DFT results

| compound | symmetry | case | functional | remark | result |
|---|---|---|---|---|---|
| Ta(SiH3)F3⁻ + F dissociation channel of electron attachment to an isolated Ta(SiH3)F4 molecule | - | - | r²SCAN-D4//ωB97X-D3(BJ) | not checked against measurements | thermochemical threshold Eth(0 K) 4.82 eV |
| reaction BCl2(NH3)(g) + e⁻ → BCl(NH3)⁺(g) + Cl⁻(g) + e⁻ | - | - | r²SCAN-D4//ωB97X-D3(BJ) | not checked against measurements | thermochemical threshold Eth(0 K) 7.36 eV |
| amorphous indium-gallium oxide (2:1 In:Ga) | - | O atom (bonded to 2 In and 1 Ga at 1.81 to 2.27 Å), non-defective cell, melt-quench realization 2 | r²SCAN with semicore states | such values missed their lab check; a learned potential made the glass | ¹⁷O quadrupole coupling constant (C_Q) 2.44 MHz |
| fluorite-type PtGa2 | Fm-3m | r2SCAN structure | DFT-r2SCAN | - | average Fermi velocity 11.9 ×10⁵ m/s |